Calculated properties

[r²SCAN+rVV10 with HSE06 band edges] MgZnSe2 in P-4m2, Sn on Zn's site, an ordered alloy: highest stable charge = 2 e, lowest stable charge = 0.00 e
[DD-RSH-CAM] Al2SbAs in P-4m2, tetragonal, arsenic-site oxygen, an ordered alloy (remark: this method missed its lab check): highest stable charge = 1 e, lowest stable charge = -1 e
[DD-RSH-CAM] rhombohedral yttrium oxyfluoride, chromium in an interstitial position (remark: a lower state may be missing; a charge may not be stable; a further charge may be stable; the carriers may be the host's own; this method missed its lab check): highest stable charge = 5 e
[HSE06] α-GeSe in Pnma, Gd on Ge's site (remark: a further charge may be stable; this method missed its lab check): highest stable charge = 1 e, lowest stable charge = 0.00 e
[DD-RSH-CAM] GaAl3P4 in P-43m, cubic, aluminum-site platinum, an ordered alloy (remark: a charge may not be stable): highest stable charge = 2 e
[HSE06] Al8SbAs7 in F-43m, cubic, lithium in an interstitial position, an ordered alloy (remark: a lower state may be missing; this method missed its lab check): highest stable charge = 1 e, lowest stable charge = 0.00 e
[r²SCAN with HSE06 band edges] YAG (Y3Al5O12) in Ia-3d, Nb on Y's site: highest stable charge = 2 e
[DD-RSH-CAM] GaAlSb2 in P-4m2, tetragonal, gallium-site cadmium, an ordered alloy (remark: this method missed its lab check): highest stable charge = 0.00 e, lowest stable charge = -1 e
[DD-RSH-CAM] trigonal lithium niobate, niobium-site vanadium (remark: a further charge may be stable; the carriers may be the host's own; a charge may not be stable; this method missed its lab check): highest stable charge = 4 e
[HSE06] cubic cadmium sulphide in F-43m, cubic, cadmium-site barium (remark: a charge may not be stable): highest stable charge = 2 e, lowest stable charge = 0.00 e
[HSE06] tetragonal BaTiO3 in P4mm, Ir on Ti's site (remark: the perfect host is probably unstable at 0 K; a charge may not be stable): highest stable charge = 3 e
[HSE06] MgZn7Se8 in F-43m, cubic, magnesium-site germanium, an ordered alloy (remark: a further charge may be stable): highest stable charge = 2 e, lowest stable charge = 0.00 e